First-principles data

At the DFT (PBEsol) level, a (11-20)-oriented Be3CdS3Se surface (R3m, No. 160) (3.6 Å film) shows an electron affinity of 3.25 eV.
According to HSE06 hybrid DFT, a (11-20)-oriented ferroelectric lithium metatantalate surface (5.2 Å film) has an electron affinity of 1.94 eV.
According to WC, a sheet of CdCl2-type CoCl2 (R-3m) (1 layer) has an electron affinity of 6.01 eV.
At the r2SCAN meta-GGA level, an atomically thin sheet of TiSeTe (remark: doubtful) shows an electron affinity of 5.15 eV.
At the DFT (PBEsol) level, an atomically thin sheet of plumbous chloride shows an electron affinity of 4.50 eV.
According to DFT (PBEsol), a (11-20)-oriented Hg3SeTe2 surface (P3m1, No. 156) (4.5 Å film) has an electron affinity of 3.86 eV.
At the HSE06@PBE level, a sheet of Ga2Te2ClI (P2/m) (2 layers) shows an electron affinity of 3.79 eV.
At the PBE+D3(BJ) level, a (110)-oriented In2PAs surface (I-42d, No. 122) (8.6 Å film) shows an electron affinity of 4.08 eV.
At the DFT (PBEsol) level, an atomically thin sheet of Ge2SSe (remark: doubtful: the k-points may have missed a band edge, or a crossing of bands) shows an electron affinity of 3.33 eV.
According to LAK, a (11-20)-oriented HgZnS2 surface (R3m, No. 160) (7.9 Å film) has an electron affinity of 4.29 eV.
At the HSE06 hybrid DFT level, an atomically thin sheet of WMoS4 (Pmma, No. 51) (1 layer) shows an electron affinity of 3.87 eV.
According to DFT (PBEsol), a (111)-oriented calcium dichloride surface (Fm-3m, No. 225) (15.3 Å film) has an electron affinity of 2.37 eV.
At the HSE06@PBE level, an atomically thin sheet of delta-gallium monoselenide (4 layers) shows an electron affinity of 3.80 eV. Experiment gives GaSe (phase not stated) an electron affinity of 3.35 eV.
According to HSE06@PBE, a (11-20)-oriented 2H-SiGe surface (9.9 Å film, hydrogen-capped) has an electron affinity of 2.98 eV.
According to HSEsol, a (110)-oriented ScAlN2 surface (P4/mmm, No. 123) (8.7 Å film) has an electron affinity of 1.89 eV.
At the DFT (PBE) level, a (010) film of HfZrO4 (about 7 Å thick ({100} on the underlying tetragonal axes), with Se for the outermost O) shows an electron affinity of 4.20 eV.
At the rev-vdW-DF2 level, a (100)-oriented o-hafnium(IV) oxide surface (Pca2_1, No. 29) (7.9 Å film) shows an electron affinity of 3.32 eV. In experiments on HfO2 (phase not stated), the electron affinity is 2.5 eV.
At the DFT (PBEsol) level, a (100)-oriented ditantalum pentoxide surface (Cmmm, No. 65) (9.7 Å film) shows an electron affinity of 3.99 eV. Experimentally, Ta2O5 (phase not stated) has an electron affinity of 3.3 eV.
According to DFT-LDA, a (001) slab of galena (lead monosulfide) (Fm-3m, No. 225) (14.7 Å film) has an electron affinity of 3.72 eV. Measurements on PbS (Fm-3m) find an electron affinity of 4.6 eV (300 K).
At the r2SCAN meta-GGA level, a (10-10)-oriented InAlO3 surface (P6_3/mmc, No. 194) (8.5 Å film) shows an electron affinity of 3.93 eV.
According to SCAN, a sheet of BN (P-6m2) (2 layers) (remark: doubtful) has an electron affinity of 1.14 eV. Experimentally, BN (cubic, F-43m) has an electron affinity of -0.3 eV.
According to DFT (PBEsol), a (11-20)-oriented GaBP2 surface (P3m1, No. 156) (5.2 Å film) has an electron affinity of 5.31 eV.
According to DFT-LDA, an atomically thin sheet of stannic selenide has an electron affinity of 5.60 eV.
At the TPSS level, an atomically thin sheet of Hf2SeS3 shows an electron affinity of 5.13 eV.